When Y8Au (P-62m) is calculated with SevenNet-l3i5 (machine-learned potential), the compression modulus is 44 GPa. When K4ThO4 (C2/m) is calculated with GGA-PBEsol, the compression modulus is 30 GPa.